First-principles data

We ran PET-OMAD-S (machine-learned potential) on InScN2 in R-3m (+1.5% (0001) biaxial strain, out-of-plane dimension fixed) and found that its E(ε) − E(0) is 7.473 meV atom⁻¹ and its ⟨σ_∥⟩ (tension positive) is 6.532 GPa.